Computed values

Formula	Symmetry	Case	Functional	Remark	Result
ordered Cd0.4Hg0.4Zn0.2Se0.8S0.2	Cm	-	GGA-PBEsol	-	heat of formation -0.43 eV per atom
RbGaSbH	P3m1	(11-20) surface, 10.9 Å film	r²SCAN+D4	-	valence band maximum below the vacuum level 4.11 eV
Ir3ZnGa2(110) slab	P4/mmm	6.4-Å-thick slab	GGA-PBEsol	-	work function φ 5.14 eV
LaYO2Te(100) slab	I4mm	8.0-Å-thick slab	r²SCAN	-	average nearest-neighbor distance 2.398 Å; height difference between the highest and lowest nuclei in the film 8.292 Å; minimum interatomic distance 2.143 Å
Si4CSn3	Pmm2	-	r²SCAN	-	length of lattice vector a 3.932 Å; length of lattice vector b 7.991 Å; c-axis length 5.591 Å; ρ 4.542 g/cm3; average nearest-neighbor distance 2.258 Å; average nearest-neighbor distance around Sn (CN = 4) 2.578 Å
MgIrP(100) slab	Pnma	12.7-Å-thick slab	PET-OMat-S (machine-learned potential)	-	E_surf 1.15 J/m2
CrAlF6	R-3	(11-20) surface, 12.4 Å film	r²SCAN	-	net spin moment 0.38 μB/atom
W4AlSe8(001) slab	F-43m	10.1-Å-thick slab	GGA-PBEsol	-	E_surf 0.45 J/m2
GaB2P3	P3m1	neutral B vacancy (VB) (site 2 of 4), 48-atom supercell, elemental reference states	r²SCAN	-	defect formation enthalpy ΔHf 3.51 eV
AuAgIn	P4/nmm	(100) surface, 8.9 Å film	BEEF-vdW	doubtful	DOS near EF (about ±0.2 eV) 0.327 states/eV per atom
Pt2Pd2Sn(001) slab	C2/m	13.3-Å-thick slab	r²SCAN+SOC	-	computed energy gap 0.00 eV
ordered RhAs0.5Sb0.5	P2_1/c	-	GGA-PBEsol	-	V/N 16.8 A^3/atom
ordered Zr0.5Ti2.5Sn	Pmm2	-	PET-OMAD-S (machine-learned potential)	-	K0 113 GPa
YNi4Ge	Cmmm	-	r²SCAN	-	V/N 13.7 A^3/atom
H2P2ZrO6	-	N substituting for O in a sheet, 1 in 18	HSE	doubtful	electron affinity 4.26 eV
TaRuP	Pnma	neutral P-on-Ru antisite, 24-atom cell	r²SCAN	-	DOS near EF (about ±0.4 eV) 0.421 states/eV per atom